Calculated properties

## LaPt2Sn2 (space group No. 12)
r2SCAN results
net magnetic moment: 0.00 μB/atom

## Heusler Co2VSn
r2SCAN results
net magnetic moment: 0.75 μB/atom
expt.: saturation moment per atom = 0.302 μB (L2_1 Heusler)

## tetragonal KN3
r2SCAN results
net magnetic moment: 0.00 μB/atom

## Cr3IrN (space group No. 115)
PBEsol results
net magnetic moment: 0.07 μB/atom

## ThNiSb (space group No. 189)
r2SCAN results
remark: the magnetic order is undecided
net magnetic moment: 0.09 μB/atom

## LuYCo2Ge4 (space group Pmma)
r2SCAN results
net magnetic moment: 0.00 μB/atom

## CuTiSbTe2 (space group No. 164)
r2SCAN results
net magnetic moment: 0.00 μB/atom

## Mn5FeIr2Ge (space group No. 31)
r2SCAN results
net magnetic moment: 0.00 μB/atom

## GdMn2H6 (space group F-43m)
r2SCAN results
net magnetic moment: 0.00 μB/atom

## Li4H2B4O9 (space group No. 5)
r²SCAN+rVV10 results
net magnetic moment: 0.00 μB/atom

## K4PdPtTe4 (space group No. 47)
r2SCAN results
net magnetic moment: 0.00 μB/atom

## BaCoN (space group P4/mmm)
r²SCAN+rVV10 results
net magnetic moment: 0.00 μB/atom

## W4Co11Al5 (space group No. 87)
r2SCAN results
net magnetic moment: 0.70 μB/atom

## LuAlF6 (space group No. 148)
r2SCAN results
net magnetic moment: 0.00 μB/atom

## ZrTi2As2 (space group No. 62)
r2SCAN results
net magnetic moment: 0.00 μB/atom

## KAu (space group No. 194)
r²SCAN+rVV10 results
net magnetic moment: 0.00 μB/atom

## TiBr3 (space group P-1)
PBE results
net magnetic moment: 0.25 μB/atom

## K2Se2S (space group No. 36)
r2SCAN results
net magnetic moment: 0.00 μB/atom

## TlBrO3 (space group R3m)
r²SCANh results
net magnetic moment: 0.00 μB/atom

## Mo2CrB2 (space group P4/mbm)
PBE results
net magnetic moment: 0.00 μB/atom

## KScGeS4 (space group No. 4)
r²SCAN+rVV10 results
net magnetic moment: 0.00 μB/atom

## K2AuAlAs2 (space group No. 84)
r2SCAN results
net magnetic moment: 0.00 μB/atom

## CaBe4O5 (space group No. 36)
r2SCAN results
net magnetic moment: 0.00 μB/atom

## NiCo3Fe2O8 (space group No. 12)
r2SCAN results
net magnetic moment: 0.36 μB/atom

## α-Fe2O3 (space group R-3c)
PBE results
net magnetic moment: 2.00 μB/atom
expt.: saturation moment per atom = 0.002 μB (α (hematite), in a saturating field, along perpendicular to [111], weak ferromagnetic moment of canted antiferromagnet)

## orthorhombic SiP2 (space group Pnma)
r2SCAN results
net magnetic moment: 0.00 μB/atom

## RbSnBSe3 (space group No. 8)
r²SCAN+rVV10 results
net magnetic moment: 0.00 μB/atom

## Hg2MnI6 (space group No. 12)
r²SCAN+U+rVV10 results
remark: the magnetic order is undecided
net magnetic moment: 0.56 μB/atom

## Sr2CaMgSn2 (space group No. 11)
HSE06 results
net magnetic moment: 0.00 μB/atom

## NaAs (space group No. 19)
r2SCAN results
net magnetic moment: 0.00 μB/atom

## Ba(PF6)2 (space group P-1)
r²SCAN+rVV10 results
net magnetic moment: 0.00 μB/atom

## Gd2Ta2C3 (space group No. 166)
r²SCAN+rVV10 results
net magnetic moment: 0.00 μB/atom